First-principles data

trigonal MgLaPt2Al2 (P-3m1), Cd dopant on a Mg site (CdMg), 1 of 6 replaced | PBEsol | ΔE_sub: 0.54 eV
Ga2Al2As3Sb (Cm), Ge substituting for Sb (site 2 of 2), 1 in 6 | r2SCAN | ΔE_sub: 0.40 eV
tetragonal W2IrCo (P4/mmm), Cu dopant on a Co site (CuCo), 1 of 8 replaced | PBEsol | ΔE_sub: 0.79 eV
rhombohedral LiLuS2 (R-3m), P dopant on a S site (PS), 1 of 14 replaced | r2SCAN | ΔE_sub: 3.42 eV
Hf3Zn3N (Fd-3m), In substituting for Hf, 1 in 12 | r2SCAN | ΔE_sub: 2.35 eV
hexagonal Ca2PdCuP2 (P-6m2), Zr dopant on a Ca site (ZrCa), 1 of 18 replaced | HSE06 (remark: doubtful) | ΔE_sub: -0.33 eV
cubic ordered Mg0.75Zn0.25O (P-43m), Cu dopant on a Zn site (CuZn), 1 of 4 replaced | HSE06 (remark: doubtful: it includes the strain energy of another functional's geometry) | ΔE_sub: 3.08 eV
hexagonal Mg2Cu3Ga (P63/mmc), Sn dopant on a Ga site (SnGa), 1 of 6 replaced | r2SCAN | ΔE_sub: 0.56 eV
hexagonal Zr2N2Se (P63/mmc), Ge dopant on a N site (GeN), 1 of 16 replaced | PBEsol | ΔE_sub: 6.18 eV
trigonal Mg3Cd3Se2Te4 (P3m1), Zn dopant on a Mg site (ZnMg) (site 2 of 3), 1 of 9 replaced | LDA (remark: doubtful: it includes the strain energy of another functional's geometry) | ΔE_sub: 1.00 eV
FeCo2InN (P2/m), Cr substituting for Co, 1 in 12 | PBEsol | ΔE_sub: -0.24 eV
hexagonal Ti5Sn3 (P63/mcm), Lu dopant on a Sn site (LuSn), 1 of 12 replaced | r2SCAN | ΔE_sub: 2.62 eV
Ti2As (P31m), Ta substituting for Ti (11-fold site), 1 in 18 | PET-MAD-S 1.6 (machine-learned potential) | ΔE_sub: 0.78 eV
rhombohedral platinum monoboride (PtB) (R-3m), Cu dopant on a Pt site (CuPt), 1 of 14 replaced | PET-OMat-S (machine-learned potential) | ΔE_sub: 1.32 eV
trigonal ordered TaW0.5Mo0.5S4 (P3m1), Sb dopant on a Ta site (SbTa) (site 1 of 2), 1 of 6 replaced | LDA (remark: doubtful: it includes the strain energy of another functional's geometry) | ΔE_sub: 5.19 eV
Zr5Pb3 (P63/mcm), Hf substituting for Zr (8-fold site), 1 in 20 | HSE06 | ΔE_sub: 0.39 eV